Computed values

PET-MAD-S 1.6 (machine-learned potential) gives a neutral F vacancy (site 1 of 2) in Rb2PdAgF6 (I4/mmm) (30-atom cell, from the pure elements) a ΔE_f of 3.1 eV.

mBEEF predicts that a neutral nitrogen interstitial in IrMg3Pt2Y3 (P31m, No. 157) (27-atom cell, from the pure elements) (remark: doubtful: it includes the strain energy of another functional's geometry) has a ΔE_f of -1.2 eV.

PET-OMat-S (machine-learned potential) gives a neutral W vacancy (site 2 of 2) in TiW2MoAl12 (Pmm2) (32-atom cell, from the pure elements) a ΔE_f of 0.8 eV.

PET-OMat-S (machine-learned potential) predicts that a neutral cadmium monovacancy (site 1 of 2) in CdO (Pmmn, No. 59) (24-atom cell, Cd-rich) has a ΔE_f of 5.0 eV.

HSE gives a neutral Te vacancy (site 5 of 7) in HgZn6Te7 (P1) (28-atom cell, from the pure elements) a ΔE_f of 3.3 eV.

MACE-MPA-0 (machine-learned potential) predicts that a neutral germanium monovacancy in BGe3Nb5 (P63/mcm, No. 193) (36-atom cell, from the pure elements) has a ΔE_f of 2.9 eV.

GGA-PBEsol predicts that a neutral germanium monovacancy (site 2 of 4) in Ge8Si7Sn (P3m1, No. 156) (32-atom cell, from the pure elements) has a ΔE_f of 3.1 eV.

HSE predicts that a neutral cadmium monovacancy (site 1 of 3) in Cd6MgSe8Zn (P-42m, No. 111) (32-atom cell, from the pure elements) (remark: doubtful: it includes the strain energy of another functional's geometry) has a ΔE_f of 4.6 eV.

r²SCAN predicts that a neutral iron monovacancy in Fe2LuSi2 (I4/mmm, No. 139) (25-atom cell, from the pure elements) (remark: doubtful) has a ΔE_f of 0.5 eV.

SOGGA predicts that a neutral manganese monovacancy in Au7Mn (I4/mmm, No. 139) (32-atom cell, Au-rich) (remark: doubtful: it includes the strain energy of another functional's geometry) has a ΔE_f of 0.7 eV.

PET-OMat-S (machine-learned potential) predicts that a neutral silicon monovacancy in Al2LaSi2 (P-3m1, No. 164) (45-atom cell, from the pure elements) has a ΔE_f of 1.6 eV.

PET-OMat-S+D3(BJ) (machine-learned potential) gives a neutral S vacancy (site 2 of 3) in SrYBS4 (P21/m) (28-atom cell, from the pure elements) a ΔE_f of 4.0 eV.